| Compound | Space group | System | Method | Result |
|---|---|---|---|---|
| monoclinic Ga$_{19}$Sn$_2$P$_{15}$Sb$_6$ | Cm | middle pair | PBE0 | calculated largest energy gap near the Fermi level 1.084 eV; calculated highest occupied to lowest unoccupied eigenvalue gap 1.084 eV |
| cubic Mg$_2$Sc$_6$O | Fm-3m | $\mathrm{Mn_{Mg}}$, 1 in 8 | HSE06 hybrid DFT | average DOS within approximately ±0.4 eV of the Fermi level 0.619 states/eV per atom; electron spin polarization in an energy window around E$_F$ 7.84 %; total magnetic moment per cell 0.986 μ_B; largest atomic spin magnetic moment 4.395 μ_B |